Simulation summary

Q: What does DFT-r2SCAN give for Ga on the Au site (Ga(Au)) (site 3 of 3) in ZnAu5Pd2 (Pbam, no. 55) (substitution level 1/20)?
A: The density of states within about 0.4 eV of the Fermi level is 0.240 states/eV per atom.

Q: What does DFT (LDA) give for Ba on the Sr site (Ba(Sr)) in AuSrSi (P-3m1, no. 164) (substitution level 1/18)?
A: The density of states within about 0.4 eV of the Fermi level is 0.634 states/eV per atom.

Task: estimate the DFT-r2SCAN result for the neutral Se vacancy (V(Se)) (site 7 of 7) in a sheet of Ti2Hf2Se7Te (periodic cell with 36 atoms).
Answer: density of states within about 0.4 eV of the Fermi level 0.402 states/eV per atom

Task: estimate the DFT-HSE06 result for a neutral Pd antisite on the Te site (Pd(Te)) in Pd6TaTe (P4/mmm, no. 123) (periodic cell with 32 atoms).
Answer: density of states within about 0.4 eV of the Fermi level 0.333 states/eV per atom

Task: estimate the WC result for AuHf4S8 (F-43m, no. 216).
Answer: density of states within about 0.4 eV of the Fermi level 0.284 states/eV per atom

Task: estimate the optB86b-vdW result for NiPt5GeSi2 (Cm, no. 8).
Answer: density of states within about 0.4 eV of the Fermi level 0.289 states/eV per atom

Task: estimate the DFT (LDA) result for Cs3PtO4 (I4/mmm).
Answer: density of states within about 0.4 eV of the Fermi level 0.943 states/eV per atom

Task: estimate the DFT-HSE06 result for ScTiIr (Pnma).
Answer: density of states within about 0.4 eV of the Fermi level 0.702 states/eV per atom

Task: estimate the r2SCAN+rVV10 result for the neutral La vacancy (V(La)) in CoFeLaB2 (I-4m2, no. 119) (periodic cell with 25 atoms).
Answer: density of states within about 0.4 eV of the Fermi level 0.589 states/eV per atom

Task: estimate the HISS result for a neutral Ti antisite on the Ir site (Ti(Ir)) in IrMoTiZr (F-43m, no. 216) (periodic cell with 32 atoms).
Answer: density of states within about 0.4 eV of the Fermi level 0.448 states/eV per atom

Q: What does MS-PBEl give for a neutral Y antisite on the In site (Y(In)) in InPd4Sc2Y (R-3m, no. 166) (periodic cell with 32 atoms)?
A: The density of states within about 0.4 eV of the Fermi level is 0.576 states/eV per atom.

Task: estimate the rVV10 result for ZrSnS4 (Cm).
Answer: density of states within about 0.4 eV of the Fermi level 0.181 states/eV per atom, shear modulus (Hill average) 17.96 GPa, Young's modulus (Hill average) 46.19 GPa and Poisson's ratio (Hill average) 0.286

Q: What does r2SCAN+rVV10 give for Rh5FeTi2B2 (P4/mbm, no. 127)?
A: The density of states within about 0.4 eV of the Fermi level is 0.651 states/eV per atom, the spin polarisation near the Fermi level is -6.44 % and the largest spin moment on one atom is 3.391 μB.

Task: estimate the PBEsol+SOC result for Zr substituting for La in LaIrAl6 (P4/mmm) (1 in 4).
Answer: density of states within about 0.4 eV of the Fermi level 0.345 states/eV per atom

Q: What does HSE12 give for Sn on the Al site (Sn(Al)) in AlIr7 (Fm-3m, no. 225) (substitution level 1/4)?
A: The density of states within about 0.4 eV of the Fermi level is 0.486 states/eV per atom.

Q: What does DFT-HSE06 give for NiAgCu4Al2 (R3m)?
A: The density of states within about 0.4 eV of the Fermi level is 0.221 states/eV per atom.

Q: What does HSEsol give for Au on the Ag site (Au(Ag)) in AgLa3Mg2 (P4/mmm, no. 123) (substitution level 1/4)?
A: The density of states within about 0.4 eV of the Fermi level is 0.801 states/eV per atom.

Q: What does DFT-PBEsol give for AgRuSc4 (P4/mmm, no. 123)?
A: The density of states within about 0.4 eV of the Fermi level is 1.225 states/eV per atom.

Task: estimate the DFT-r2SCAN result for Sc on the Ti site (Sc(Ti)) in Al3Ni2Ru2Ti (Cm, no. 8) (substitution level 1/4).
Answer: density of states within about 0.4 eV of the Fermi level 0.411 states/eV per atom

Task: estimate the DFT-HSE06 result for Zn substituting for Pt in PtPd3P (C2/m) (1 in 6).
Answer: density of states within about 0.4 eV of the Fermi level 0.280 states/eV per atom

Q: What does DFT (LDA) give for Al4Ga3ZnCa2 (P-4m2, no. 115)?
A: The density of states within about 0.4 eV of the Fermi level is 0.268 states/eV per atom.

Q: What does r2SCAN+SOC give for SnCu2MgSe4 (P-42m, no. 111) (remark: doubtful: the average over energy may be far from the value at the Fermi level itself, and can even change the other way)?
A: The density of states within about 0.4 eV of the Fermi level is 0.217 states/eV per atom.

Q: What does DFT-r2SCAN give for Lu on the Nb site (Lu(Nb)) in CuAu-type IrNb (Lu doping level: 6.25%)?
A: The density of states within about 0.4 eV of the Fermi level is 0.790 states/eV per atom.

Task: estimate the DFT-PBEsol result for Ni on the Co site (Ni(Co)) (site 2 of 2) in Co4Zr3Hf3Si6 (Amm2, no. 38) (substitution level 1/12).
Answer: density of states within about 0.4 eV of the Fermi level 0.740 states/eV per atom